| crystal | system | functional | remark | mean static electronic polarizability ⟨α⟩ [Å3] |
|---|---|---|---|---|
| gaseous Ru(MeCp) | name: (methylcyclopentadienyl)ruthenium | ωB97M-V without VV10//ωB97X-D3(BJ) | not checked against measurements | 15.6 |